Simulation summary

thermal Rh ALD on Rh(111) with (ethylcyclopentadienyl)(1,5-cyclooctadiene)rhodium(I) as the precursor and O2 as the co-reactant, doses: 10 Pa for 2 s then 100 Pa for 10 s, with 5 s purges, cod: 1,5-cyclooctadiene by a mean-field microkinetic model on r2SCAN+rVV10//rev-vdW-DF2 (worse than guessing on published processes) (remark: this model missed its lab check; depends on steps whose barriers are unknown; the model has no sink for the precursor's carbon, so any that stays limits growth; the slab's lower magnetic state isn't used; no growth of Rh, with solid C favoured; that may be false, as this functional puts deposition too far uphill) → net Rh gain per ALD cycle at a substrate temperature of 100 °C 0.00 atoms/nm²